| Formula | Space group | Case | Theory | Remark | Result | observed |
|---|---|---|---|---|---|---|
| ordered Au₃Sn₀.₅Ge₀.₅ | Pmm2 | Sb(Sn) center, 1 in every 4 substituted | PBE+D3 | - | density of states within about 0.4 eV of the Fermi level 0.291 states/eV per atom | - |
| Y₂CdP₂Br₂ | R3m | - | DFT (PBEsol) | - | bulk modulus 39 GPa | - |
| ordered Hg₀.₅Zn₀.₅Te | P3m1 | - | DFT (PBEsol) | - | formation energy -0.24 eV per atom | - |
| TaNb₂W₃C₅ | Cm | - | vdW-DF-cx | - | density of states within about 0.4 eV of the Fermi level 0.393 states/eV per atom | - |
| Mo₃SSe₃Te₂ | - | nanosheet | DFT (PBEsol) | - | lattice constant a 3.324 Å; lattice constant b 17.19 Å; height between the outermost atoms 3.691 Å | - |
| Mo2TeS3 | Cm | - | PBE+D3(BJ) | doubtful | electron effective mass 0.57 electron masses | - |
| L10 NiAu(110) slab | - | film thickness 10.4 Å | DFT (PBE) | - | density of states within about 0.2 eV of the Fermi level 1.396 states/eV per atom; spin polarisation near the Fermi level -67.28 %; largest spin moment on one atom 0.512 μB | - |
| Ga₂Al₂P₃Cl₃ | - | slab cut parallel to the (100) plane, ~10 Å thick, indexed on the ordered crystal's axes, outermost P replaced by N | HSE06@PBE | - | ionization energy 7.03 eV | - |
| ordered CdS₀.₆Se₀.₂Te₀.₂ | R3m | - | DFT (PBEsol) | - | lattice constant a 4.242 Å; lattice constant c 52.17 Å | - |
| Hg5S3Te2 | R3m | (11-20) surface, 6.6 Å film | DFT (r2SCAN) | - | surface energy 0.15 J/m² | - |
| CdBiS₂Br(100) slab | C2/m | film thickness 13.2 Å | DFT (PBE) | - | electron affinity 4.29 eV | - |
| GeBi₂S₂Te₂ | - | As(S) center (6-fold site) in a sheet, 1 in every 8 substituted | DFT (PBEsol) | doubtful | work function 5.52 eV | - |
| Zr2Fe | I4/mcm | (101) surface, 6.3 Å film | DFT (PBEsol) | - | surface energy 2.02 J/m² | - |
| hexagonal ReB₂ | - | W(Re) center, 1 in every 8 substituted | rSCAN | - | density of states within about 0.4 eV of the Fermi level 0.214 states/eV per atom | - |
| zinc-blende GaAs | F-43m | (110) surface, 12.1 Å film | PBEsol+D3(BJ) | - | electron affinity 3.96 eV | electron affinity = 4.07 eV (single crystal, (110) face, photoelectric threshold minus gap) |
| BaMgF₂Cl₂ | Cm | O(Cl) center (site 2 of 4), 1 in every 8 substituted | DFT (PBE) | - | lattice constant a 19.17 Å; lattice constant b 4.078 Å; lattice constant c 6.847 Å; mean distance from the doped site to its nearest neighbour 2.032 Å; change in volume per atom -0.188 % | - |
| monoclinic Ga₂Se₃(010) slab | - | film thickness 5.8 Å | DFT (PBE) | - | computed band gap 1.44 eV | bulk Ga2Se3 (β, Cc): band gap = 1.98 eV (300 K, electrical) |
| low quartz (SiO₂) | - | - | HSE06@PBE | - | computed band gap 7.87 eV | band gap = 8.9 eV (α-quartz) |
| NiZnSe2 | R-3m | - | DFT (r2SCAN) | - | density of states within about 0.2 eV of the Fermi level 0.669 states/eV per atom; mean Fermi velocity 4.705 10⁵ m/s | - |
| Hf₃S₄Se₂ | C2/m | - | HSE06@PBE | - | computed smallest direct gap 1.700 eV | - |
| ordered In₀.₄Ga₀.₄Al₀.₂Sb(112̄0) slab | R3m | film thickness 6.8 Å | DFT (r2SCAN) | - | computed smallest direct gap 0.655 eV | - |
| ordered Ta₀.₅Nb₀.₅PO₅ | P4mm | - | MACE-MPA-0 (machine-learned potential) | - | bulk modulus 101 GPa | - |
| Ta2VC3 | Immm | (010) surface, 4.4 Å film | DFT (PBEsol) | - | mean distance to the nearest neighbour 2.089 Å; distance between the film's outermost nuclei 2.380 Å; shortest distance between two atoms 2.061 Å | - |
| Sn₂Ge₂Hf₃SiO₁₆ | Pmm2 | - | DFT (PBEsol) | - | density 7.495 g/cm³; mean distance to the nearest neighbour 1.920 Å; lattice constant a 6.549 Å; lattice constant b 6.593 Å; lattice constant c 6.168 Å; mean distance from Si to its 6 nearest neighbours 1.863 Å | - |